Computed values

| crystal | symmetry | case | theory | remark | result |
|---|---|---|---|---|---|
| the reaction CH3Cl* → CH3* + Cl* on Cu(111) | - | - | RPBE//rev-vdW-DF2 | - | Ea,app (from the gas-phase reactant) 1.05 eV |
| Ru_i in amorphous Hf₂Si₂O₅N₂ | - | charge +1, mean over cells | HSE06 on r²SCAN geometries | not checked against measurements; a learned potential made the glass; a lower path may be missing; an electronic state is unsure | ΔE‡ for 10 Å migration from the lowest-energy site 2.41 eV |
| germanium (100)-(2×1) whose dimers each hold one OH and one hydrogen, all OH on the same side of the row, after 2.3 OH per nm² are replaced by fluorine | - | 1.28 nm² cell | r²SCAN+rVV10 | this method missed its lab check on level shifts | shift of the vacuum level from the unmodified surface, relative to the potential deep in the slab 0.78 eV |
| zinc-blende GaAs | F-43m, No. 216 | complex formed by Be incorporated on the Ga sublattice and an As-site vacancy, in its lowest form at each charge | HSE06 hybrid DFT | - | (+2/0) charge transition level above the VBM at -1.5% hydrostatic volume change 0.255 eV; (+2/0) charge transition level above the VBM at +1.5% hydrostatic volume change 0.455 eV; thermodynamic transition level +2/0 above the valence band edge for -2% biaxial strain on (001), in the most stable defect orientation 0.058 eV; thermodynamic transition level +2/0 above the valence band edge for +2% biaxial strain on (001), in the most stable defect orientation 0.342 eV; (+2/0) charge transition level above the VBM at -1% strain under uniaxial stress along [110], most favorable defect orientation 0.216 eV; (+2/0) charge transition level above the VBM at +1% strain under uniaxial stress along [110], most favorable defect orientation 0.345 eV |
| β-Si₃N₄(0001) surface terminated with 6.0 NH₂ and 6.0 NH per nm² | - | band of the rock of NH2 bonded to Si (3 modes per cell) at the reacting site before the step N-H* + Ru(EtCp)(dmpd) → N-Ru(EtCp)* + Hdmpd (dmpd = 2,4-dimethylpentadienyl), 1.5 nm² cell | DFT (PBEsol) | not checked against measurements | integrated IR absorption intensity per cell, polarised along the surface normal 3.4 km/mol |
| interstitial H in amorphous In2O3 (in cells of 150 atoms) | - | charge +1, as a hydroxyl whose O is bonded to In at 2.15 Å, In at 2.21 Å, with the next O 2.17 Å from H | r2SCAN meta-GGA | a learned potential made the glass; this method's wavenumbers just missed their lab check | O-H stretching frequency in the harmonic approximation 3695 cm⁻¹; R_O-H 0.968 Å; Bader charge of the hydrogen atom 0.58 e |
| (111) facet of SrF₂ | - | reaction Sr* + CO(g) → Sr(CO)* at a top Sr atom (originally bonded to 7 F), 1.29 nm² cell | ωB97M-V//r²SCAN+rVV10 | not checked against measurements | reaction energy of the ligand uptake step -0.21 eV |
| wurtzite GaN | P63mc | Si on Ga's site next to interstitial N, charge +1, spin 1/2, about Cs symmetry, nucleus: Si with 4 N at 1.69 to 1.78 Å, part of the defect, 2.61 Å from the atom with the most spin | DD-PBE0 on HSE06 geometries | - | Voronoi atomic spin population ρ 0.031 electrons |
| polar orthorhombic (Pca21) HfO₂ with La on 6.25% of the cation sites and compensating vacancies on 1.56% of the O sites | - | (111) film at +2% biaxial strain, one quasi-random Hf30La2O63 cell, uniform polarization reversal with oxygen crossing the cation planes, through Pbcm | DFT (PBEsol) | not checked against measurements | energy barrier to polarisation reversal, ΔEb 159.8 meV per formula unit; energy difference between the reversed and initial states at fixed dopant positions -0.3 meV per formula unit; half the switched polarization along c 70.0 μC/cm2 |
| Si2N2O | Cmc21 | vanadium (V, which isn't a vacancy) on Si's site, charge 0, spin 1/2, about C1 symmetry, nucleus: Si with 1 O at 1.62 Å and 3 N at 1.71 to 1.73 Å, 3.07 Å from the atom with the most spin | DD-PBE0 on HSE06 geometries | the isotropic part lacks core polarization | Si-29 contact hyperfine constant -9.71 MHz; ²⁹Si anisotropic HFCC A_aniso (A∥ = A_iso + 2A_aniso) -0.72 MHz |
| the reactant complex of the gas-phase protolysis MoO2F2 + H2O2 → MoO2(OOH)F + HF | - | singlet | ωB97X-D3(BJ) | - | S − S(separated reactants) at 298 K and 1 bar -158.0 J/(mol K); Hirshfeld partial charge summed over the first reactant's atoms -0.14 e |
| W_Hf near the a-HfO₂/monolayer WSe₂ interface | - | 3.4 Å into the amorphous HfO2 from interface 1, at a site bonded to 6 O | HSE06+D3(BJ) | one site in one model; one charge is only metastable; this method missed its lab check | Fermi level at the 0/-1 charge-state crossover, relative to the monolayer WSe₂ VBM 2.04 eV; thermodynamic (0/-1) charge-state transition level below the CB minimum of single-layer WSe₂ -0.29 eV; (0/-1) charge transition level above the a-HfO₂ VBM 4.39 eV; EC − Et (0/-1, a-HfO₂) 1.16 eV |
| zinc-blende Si₀.₅Ge₀.₅ | - | complex formed by Sn incorporated on the Ge sublattice and a H interstitial defect, an ordered alloy, charge 0, spin 1/2, about C3v symmetry, nucleus: Sn with 4 Si at 2.55 to 2.85 Å, part of the defect and with the most spin | HSE06 hybrid DFT | this charge is never the stable one; sensitive to the k-mesh; rough, as it's sensitive to the k-mesh; the isotropic part lacks core polarization | isotropic component of the tin-119 hyperfine tensor -1505 MHz; anisotropic ¹¹⁹Sn hyperfine coupling constant b (A∥ = a + 2b) -261 MHz |
| gaseous Sn(OtBu) | - | name: (tert-butoxo)tin | binary-encounter-Bethe (BEB) theory on Hartree-Fock orbitals with an ωB97M-V threshold | this method missed its lab check | peak total electron-impact ionisation cross-section 16.3 Å² |
| the reaction Mo(CO)5* → Mo(CO)4* + CO* on Si-terminated Mo5Si3(110) | - | - | RPBE//rev-vdW-DF2 | a ligand is bound by another atom than usual | Ea from the adsorbed reactant 0.50 eV |
| amorphous indium-gallium oxide (1:5 In:Ga) | - | In atom (neighbours O at 2.11, 2.11, 2.13, 2.19, 2.21 and 2.46 Å; nearest metal Ga at 2.94 Å), defect-free, quenched sample 6 | r²SCAN ΔSCF | not checked against measurements; a learned potential made the glass | ΔEB(In 3d) with respect to the pristine-film In average -0.03 eV |